Task: estimate the PET-MAD-S 1.6 (machine-learned potential) result for Ga₄PN₃ [P6₃mc].
Answer: mixing enthalpy with respect to P63mc GaN and P63mc GaP 159.8 meV atom⁻¹